First-principles data

We ran r2SCAN+rVV10 on a surface O atom (bonded to 3 Mg, and to Mg of the adsorbate; level with the adsorbate-free surface's top heavy atom) beside the adsorbed product of the step O-H* + MgCp2 → O-Mg(C5H5)* + CpH on hydroxylated MgO(111) substrate with 13.1 × 10¹⁴ bridging OH groups/cm² (areal coverage of 1.09 per square nanometer) (remark: the product may have lower forms) and found that its bond length O-Mg is 1.98 Å and its bond length O-Mg (to the adsorbate) is 1.89 Å.